Simulation summary

crystal	space group	case	theory	result
Ta₃Nb₃Co₇	#160	Sn_Ta (16-fold site), 1 out of 12	rev-vdW-DF2	density of states within about 0.4 eV of the Fermi energy 1.167 states/eV per atom
Rh3Ni	I4/mmm	(100) surface, 3.7 Å film	PBEsol+DMFT	long-time d-shell moment in the paramagnet (maximum over sites) 0.359 Bohr magnetons; largest equal-time local magnetic moment of any d shell 1.319 Bohr magnetons; mass enhancement m*/m 1.582